Calculated properties

1. baddeleyite-type HfO2, complex formed by a Mg atom occupying a Hf lattice site and a Ta atom occupying a Hf lattice site, charge 0, spin 1/2, about C1 symmetry, nucleus: Hf with 7 O at 2.03 to 2.21 Å, 2.17 Å from the atom with the most spin: r²SCAN on HSE06 geometries (remark: this charge is never the stable one; the isotropic part lacks core polarization) isotropic component of the ¹⁷⁷Hf hyperfine tensor -19.2 MHz, axial part (A∥ − A_iso)/2 of the ¹⁷⁷Hf hyperfine tensor -0.81 MHz